Computed values

BiInS2 (space group C2/c) by r2SCAN+SOC (remark: The undoped crystal's own electrons and holes change the coefficient by 10 μV/K or more up to 10²¹ per cm³ at 300 K, up to 10²¹ at 600 K and up to 10²¹ at 900 K, and the second set's often at heavier doping and lower temperature too. Those values, of which some even have their sign reversed, hang on the overlap, and on giving electrons and holes the same relaxation time. r2SCAN can close a real gap. HSE06 gives these bands no gap) => thermopower S at 300 K (undoped, direction of third-highest electrical conductivity) -2 μV K⁻¹, thermopower S at 600 K (undoped, direction of third-highest electrical conductivity) -9 μV K⁻¹
BaAu2SnSe3S (space group P1, triclinic) by HSE06+SOC => intrinsic Seebeck coefficient along the second most conductive axis at 600 K -524 μV K⁻¹, thermopower S at 600 K (undoped, direction of third-highest electrical conductivity) -112 μV K⁻¹
Mg2TiIr5B2 (space group P4/mbm, tetragonal) by r2SCAN+SOC (remark: The undoped crystal's own electrons and holes change the coefficient by 10 μV/K or more up to 10²¹ per cm³ at 300 K, up to 10²¹ at 600 K and up to 10²¹ at 900 K, and the second set's often at heavier doping and lower temperature too. Those values hang on the overlap, and on giving electrons and holes the same relaxation time. r2SCAN can close a real gap) => 300 K thermoelectric power (TEP) without doping 7 μV K⁻¹
Ca2Sb2O2Se3 (space group C2/m, monoclinic) by HSE06+SOC => undoped Seebeck coefficient along the best-conducting direction at 300 K 90 μV K⁻¹, undoped Seebeck coefficient along the best-conducting direction at 600 K -1 μV K⁻¹, intrinsic Seebeck coefficient along the second most conductive axis at 300 K -90 μV K⁻¹
LaCuOS (space group P4/nmm, tetragonal) by r2SCAN+SOC => intrinsic a-axis thermopower at 900 K -472 μV K⁻¹, thermoelectric power of the undoped crystal parallel to the c axis at 900 K -308 μV K⁻¹
Ruddlesden–Popper Cs2SnI2Cl2 (space group I4/mmm, tetragonal) by HSE06+SOC => 900 K thermoelectric power (TEP) without doping 54 μV K⁻¹
YZn3N3 (space group P63/mmc, hexagonal) by HSE06+SOC => intrinsic a-axis thermopower at 900 K -486 μV K⁻¹, thermoelectric power of the undoped crystal parallel to the c axis at 900 K -1013 μV K⁻¹
MoTe2 (space group P-6m2, hexagonal) by r2SCAN+SOC (remark: The undoped crystal's own electrons and holes change the coefficient by 10 μV/K or more up to 10¹⁹ per cm³ at 900 K, and the second set's often at heavier doping and lower temperature too. Those values hang on the gap, and on giving electrons and holes the same relaxation time. r2SCAN usually makes a gap too narrow. HSE06 gives these bands a gap of 1.17 eV) => thermoelectric power of the undoped crystal parallel to the c axis at 600 K -849 μV K⁻¹, thermoelectric power of the undoped crystal parallel to the c axis at 900 K -645 μV K⁻¹